First-principles data

Q: What does GGA-PBE give for Ca2F3Cl (space group No. 160) (at p = 4 GPa)?
A: The volume change is -6.975 %.

Q: What does r²SCAN give for MoCo2 (space group No. 227)?
A: The density of states within about 0.2 eV of the Fermi energy is 0.973 states/eV per atom, the spin polarization around the Fermi energy is -25.34 % and the largest atomic spin magnetic moment is 1.832 Bohr magnetons.

Q: What does r²SCAN give for Hf4Cr3N7 (space group No. 12)?
A: The density of states within about 0.4 eV of the Fermi energy is 0.273 states/eV per atom, the spin polarization around the Fermi energy is 10.50 % and the largest atomic spin magnetic moment is 3.069 Bohr magnetons.

Task: estimate the PET-MAD-S 1.6 (machine-learned potential) result for Sr2NbTiO6 (space group P4/mmm) (-0.8% uniaxial strain along [001]).
Answer: strain energy E_s 0.782 meV atom⁻¹ and axial stress under uniaxial loading (tensile positive) -2.485 GPa

Q: What does PET-OMat-S (machine-learned potential) give for TaW2HfSe8 (space group No. 187) (remark: doubtful: it includes the strain energy of another functional's geometry)?
A: The formation energy per atom is -0.71 eV/atom.

Q: What does GGA-PBEsol give for SnS2O6 (space group No. 205)?
A: The wavenumber of the lowest-lying optical phonon at the Brillouin zone centre (negative if imaginary) is -42.08 1/cm.

Q: What does TPSS give for In5Sn (space group No. 155) (remark: doubtful: it includes the strain energy of another functional's geometry)?
A: The formation energy per atom is 0.00 eV/atom.

Task: estimate the EAM (force field) result for TaW2 (space group No. 69) (biaxially strained by +2.4% in the (001) plane, cell otherwise fixed).
Answer: strain energy E_s 33.89 meV atom⁻¹ and mean in-plane normal stress in the tension-positive convention 12.91 GPa

Q: What does r²SCAN give for AgCrWS4 (space group No. 10) (remark: doubtful: it includes the strain energy of another functional's geometry)?
A: The formation energy per atom is -0.56 eV/atom.

Task: estimate the GGA-PBE result for Ta3W2Ru5 (space group No. 123).
Answer: density of states within about 0.2 eV of the Fermi energy 1.013 states/eV per atom

Q: What does DFT-LDA give for Zr4CN2 (space group I4/mmm) (remark: doubtful: it includes the strain energy of another functional's geometry)?
A: The formation energy per atom is -1.70 eV/atom.

Task: estimate the DFT-LDA result for AgAuRe2O8 (space group I-4).
Answer: calculated minimum direct energy gap 1.062 eV

When TiO2 (rutile, P42/mnm) is measured, the Debye temperature is 780 K (low-temperature limit).
Q: What does r²SCAN give for titanium dioxide(B) (space group No. 12)?
A: The Debye temperature derived from elastic moduli is 625.1 K.

Experimentally, Co (Fm-3m) has a saturation moment per atom of 1.7 μB (fcc, approximate value).
Q: What does GGA-PBE give for beta-cobalt?
A: The magnetization M is 1.62 μB per atom.

Q: What does PET-MAD-S 1.6 (machine-learned potential) give for In3NP2 (space group P3m1)?
A: The formation energy per atom is -0.14 eV/atom.

Task: estimate the r²SCAN result for MnSnS3 (space group No. 146).
Answer: magnetization M 0.71 μB per atom

Task: estimate the PW91 result for zincblende tin monosulfide (remark: doubtful: it includes the strain energy of another functional's geometry).
Answer: relative energy vs. the Pnma polymorph 270.1 meV atom⁻¹

Task: estimate the DFT-LDA result for In4NPAs2 (space group No. 160) ([0001] axis strained uniaxially by -3%).
Answer: cell volume per atom 23.3 Å³ per atom

Q: What does PET-MAD-S 1.6 (machine-learned potential) give for BiScSTe2 (space group No. 160) (remark: doubtful: it includes the strain energy of another functional's geometry)?
A: The formation energy per atom is -1.01 eV/atom.

Task: estimate the r²SCAN result for TiNbC (space group P3m1).
Answer: density of states within about 0.2 eV of the Fermi energy 0.959 states/eV per atom and Fermi-surface average of v_F 2.662 10⁵ m/s

Task: estimate the r²SCAN result for a 2D slab of Bi2Al2As3Cl3.
Answer: calculated band gap 1.30 eV

Task: estimate the SCAN result for RbCuO (space group No. 139) (relaxed from I4/m) (remark: doubtful: it includes the strain energy of another functional's geometry).
Answer: relative energy vs. the I4/mmm polymorph -0.01 meV atom⁻¹

Q: What does GGA-PBEsol give for CoZnO2 (space group No. 156) (+1.2% (0001) biaxial strain)?
A: The perpendicular strain ε_⊥ along the (0001) normal is -1.293 %.

Q: What does SevenNet-0 (machine-learned potential) give for NbZr3O8 (space group No. 166) (at p = 7.5 GPa)?
A: The cell volume per atom is 10.8 Å³ per atom.